We ran GGA-PBEsol on Zr4PdZn (No. 123) and found that its cell volume per atom is 19.5 Å3/atom. We ran PET-OMat-S (machine-learned potential) on AlBiS2 (No. 13) and found that its E_form is -0.74 eV/atom. When CaNi2Cd (No. 166) is calculated with r²SCAN, the mass per unit volume is 5.713 g cm⁻³, the mean nearest-neighbour (NN) spacing is 2.568 Å, the lattice parameter along the a axis is 4.351 Å, the length of lattice vector c is 14.35 Å and the average nearest-neighbor distance at the 2-coordinate Ca site is 2.685 Å. When LaYAl2 (No. 38) (at the lattice parameters of LaYGa2) is calculated with GGA-PBEsol, the EPC constant λ is 0.544 and the electron MFP at 300 K is 2.700 nm. When KLuSe2 (No. 164) (+2% biaxial strain in (10-10), no Poisson relaxation) is calculated with RS-DDH, the calculated minimum direct band gap is 3.711 eV. When TiRu5Si4 (No. 123) is calculated with r²SCAN (remark: without LO-TO splitting), the maximum zone-center phonon frequency (no LO-TO splitting) is 468 cm^-1. We ran r²SCAN on Cr2AlC (C2/m) (remark: doubtful) and found that its cell volume per atom is 11.2 Å3/atom. When VTaNbIr (No. 216) is calculated with PET-OMAD-S (machine-learned potential) (remark: without LO-TO splitting), the maximum zone-center phonon frequency (no LO-TO splitting) is 242 cm^-1. When AgCu (P63/mmc) (on the lattice of SnCu) is calculated with LDA, the calculated E_g is 0.00 eV. We ran PET-OMAD-S (machine-learned potential) on Ag2CdSiS4 (No. 31) and found that its cell volume per atom is 21.5 Å3/atom. We ran evGW0@r²SCAN on BeHg2ZnTe4 (R3m) and found that its calculated E_g is 0.90 eV. When niobium monoarsenide (NbAs) (No. 109) (-2% biaxial strain parallel to (110)) is calculated with r²SCAN, the elastic strain energy is 18.37 meV per atom and the average of the two in-plane principal stresses (tension taken as positive) is -8.624 GPa.